Calculated properties

DFT (r2SCAN) run on yttrium monoaluminate (Imma, #74) finished: electron density-of-states effective mass = 0.82 mₑ, 300 K effective density of conduction-band states N_C = 1.9e+19 cm⁻³, CB1–CB2 separation = 1.28 eV, effective mass (holes) = 1.6 mₑ, density of states effective mass of holes = 2.8 mₑ, effective valence band density of states (300 K) = 1.1e+20 cm⁻³
DFT (r2SCAN) run on Li4ZnSeO6 (C2, #5) finished: electron density-of-states effective mass = 0.70 mₑ, 300 K effective density of conduction-band states N_C = 1.5e+19 cm⁻³, CB1–CB2 separation = 3.92 eV, effective mass (holes) = 2.9 mₑ, density of states effective mass of holes = 6.3 mₑ, effective valence band density of states (300 K) = 3.9e+20 cm⁻³
DFT (r2SCAN) run on CsHIF7 (P-1) finished: electron density-of-states effective mass = 7.2 mₑ, 300 K effective density of conduction-band states N_C = 4.8e+20 cm⁻³, CB1–CB2 separation = 0.00 eV, effective mass (holes) = 40 mₑ, density of states effective mass of holes = 22 mₑ, effective valence band density of states (300 K) = 2.6e+21 cm⁻³
DFT (r2SCAN) run on CsSi(P2O7)F (P21, #4) finished: electron density-of-states effective mass = 0.53 mₑ, 300 K effective density of conduction-band states N_C = 9.6e+18 cm⁻³, CB1–CB2 separation = 1.23 eV, effective mass (holes) = 7.5 mₑ, density of states effective mass of holes = 9.0 mₑ, effective valence band density of states (300 K) = 6.7e+20 cm⁻³
r2SCAN+rVV10 run on CsLi2HoI6 (R-3, #148) finished: electron density-of-states effective mass = 5.4 mₑ, 300 K effective density of conduction-band states N_C = 3.1e+20 cm⁻³, CB1–CB2 separation = 0.01 eV, effective mass (holes) = 1.9 mₑ, density of states effective mass of holes = 4.5 mₑ, effective valence band density of states (300 K) = 2.4e+20 cm⁻³
r2SCAN+rVV10 run on Ba2AlAsSe5 (Pnma, #62) finished: electron density-of-states effective mass = 1.6 mₑ, 300 K effective density of conduction-band states N_C = 4.9e+19 cm⁻³, CB1–CB2 separation = 0.01 eV, effective mass (holes) = 7.1 mₑ, density of states effective mass of holes = 9.0 mₑ, effective valence band density of states (300 K) = 6.8e+20 cm⁻³
r2SCAN+rVV10 run on C5H8N4O2 (Pca21, #29) finished: electron density-of-states effective mass = 16 mₑ, 300 K effective density of conduction-band states N_C = 1.6e+21 cm⁻³, CB1–CB2 separation = 0.00 eV, effective mass (holes) = 25 mₑ, density of states effective mass of holes = 12 mₑ, effective valence band density of states (300 K) = 1.1e+21 cm⁻³
DFT (r2SCAN) run on Yb2Zn(SO4)2(TeO3)2 (P-1) finished: electron density-of-states effective mass = 12 mₑ, 300 K effective density of conduction-band states N_C = 1.1e+21 cm⁻³, E(next same-spin CB) − E(lowest CB) = 0.00 eV, energy of the opposite-spin conduction band minimum above the CBM = 3.78 eV, effective mass (holes) = 5.3 mₑ, density of states effective mass of holes = 8.6 mₑ
DFT (r2SCAN) run on tetragonal yttrium oxide fluoride finished: electron density-of-states effective mass = 0.98 mₑ, 300 K effective density of conduction-band states N_C = 2.5e+19 cm⁻³, CB1–CB2 separation = 0.00 eV, effective mass (holes) = 1.9 mₑ, density of states effective mass of holes = 8.9 mₑ, effective valence band density of states (300 K) = 6.6e+20 cm⁻³
r2SCAN+rVV10 run on Tl2Y2Te3Se (P3m1, #156) finished: electron density-of-states effective mass = 2.6 mₑ, 300 K effective density of conduction-band states N_C = 1.1e+20 cm⁻³, CB1–CB2 separation = 0.15 eV, effective mass (holes) = 0.26 mₑ, density of states effective mass of holes = 0.26 mₑ, effective valence band density of states (300 K) = 3.4e+18 cm⁻³
DFT (r2SCAN) run on NaLiHfO3 (C2/c, #15) finished: electron density-of-states effective mass = 0.95 mₑ, 300 K effective density of conduction-band states N_C = 2.3e+19 cm⁻³, CB1–CB2 separation = 0.74 eV, effective mass (holes) = 2.3 mₑ, density of states effective mass of holes = 2.6 mₑ, effective valence band density of states (300 K) = 1e+20 cm⁻³
DFT (r2SCAN) run on NaTiGe(PO4)3 (R-3, #148) finished: electron density-of-states effective mass = 25 mₑ, 300 K effective density of conduction-band states N_C = 3.2e+21 cm⁻³, CB1–CB2 separation = 0.00 eV, effective mass (holes) = 19 mₑ, density of states effective mass of holes = 21 mₑ, effective valence band density of states (300 K) = 2.4e+21 cm⁻³